DFT results

With r2SCAN meta-GGA, we obtain for HfAlB4 (space group Pmmm) (remark: doubtful: it includes the strain energy of another functional's geometry) a mixing energy relative to HfB2 and AlB2 in the P6/mmm structure of 84.75 meV/atom.